First-principles data

We ran r2SCAN+rVV10 on a (112̄0) slab of CdClHO (space group P6₃mc, #186) (slab thickness = 9.1 Å) and found that its electron affinity is 3.84 eV.
When MoReS₄ (molybdenum rhenium sulfide) (space group Pm, #6) is calculated with rev-vdW-DF2, the mean atomic volume is 17.8 Å3/atom.
We ran PBE on KInTe₂ (potassium indium telluride) (space group I4/mcm, #140) and found that its heat of formation is -0.73 eV per atom.
We ran rev-vdW-DF2 on CdCl2-type Cl₂Co and found that its unit-cell parameter a is 3.477 angstrom, its c is 17.14 angstrom, its calculated density is 3.604 g/cm³, its average nearest-neighbor distance is 2.415 angstrom and its mean spacing of neighbouring layers is 5.712 angstrom. When it is measured, a = 3.544 Å (CdCl2 type) and the density is 3.36 g/cm³ (hexagonal, 298 K).
When Mn substituting for Fe (site 1 of 2) in Fe2W (space group P63/mmc) (12.5% Mn) is calculated with PBE (remark: doubtful), the DOS near E_F (about ±0.4 eV) is 1.117 states/eV per atom, the spin polarisation in the vicinity of the Fermi level is 1.58 %, the net spin magnetic moment per cell is 3.636 Bohr magnetons and the largest single-site spin moment (m_max) is 1.433 Bohr magnetons.
When a (112̄0) slab of CdNSbSi (space group P3m1, #156) (slab thickness = 7.8 Å) is calculated with PBE, the theoretical energy gap is 0.97 eV.
When ScZnAlO₄ (scandium zinc aluminum oxide) (space group R3m, #160) is calculated with SevenNet-0 (machine-learned potential), the softest optical mode frequency at q = 0 (negative if unstable) is 107.6 cm-1.
We ran PBE on a (001) slab of ZrPtSi (zirconium platinum silicide) (space group Pnma, #62) (slab thickness = 3.8 Å) and found that its E_vac − E_F is 3.56 eV.